Computed values

amorphous Ga-Zn mixed oxide with a molar Ga-to-Zn ratio of 1:2, O atom (bonded to 2 Ga and 2 Zn; 3.34 Å from the defect) at an O vacancy holding two H (charge 0; as two H on metals; the missing O was bonded to 4 Zn; nearest metals Zn at 1.6 Å, Zn at 1.8 Å, Zn at 2.3 Å, Zn at 2.6 Å and Zn at 3.4 Å) by DFT (r2SCAN) (remark: not checked against measurements; a learned potential made the glass; with the core hole its sign may differ) -> initial-state ΔBE(O 1s) vs. the O mean in the defect-free film 0.22 eV, initial-state contribution to the O 1s binding energy shift, referenced to the same atom with no defect present 0.02 eV
amorphous In-Zn oxide (In:Zn = 5:1), O atom (bonded to 4 In; 3.18 Å from the defect) at an O vacancy (charge +2; the missing O was bonded to 3 In; nearest metals In at 2.3 Å, In at 2.5 Å, In at 3.0 Å, In at 3.6 Å and In at 3.7 Å) by DFT (r2SCAN) (remark: not checked against measurements; a learned potential made the glass; includes a lasting rearrangement of the glass; without the cell's charged background, about 0.2 eV higher per unit of positive charge; with the core hole its sign may differ) -> initial-state ΔBE(O 1s) vs. the O mean in the defect-free film -0.17 eV, initial-state contribution to the O 1s binding energy shift, referenced to the same atom with no defect present -0.30 eV